DFT results

| crystal | system | method | remark | ¹¹⁵In nuclear quadrupole coupling constant (C_Q) [MHz] | electric field gradient asymmetry parameter |
|---|---|---|---|---|---|
| amorphous InGaZnO4 | In atom (bonded to 5 O; 3.85 Å from the defect) at interstitial H (charge +1; as a hydroxyl; nearest metals Ga at 2.3 Å, In at 2.7 Å, In at 2.8 Å, Ga at 2.8 Å and In at 3.0 Å) | DFT-r2SCAN | such values missed their lab check, which had only other elements; a learned potential made the glass | 334 | 0.57 |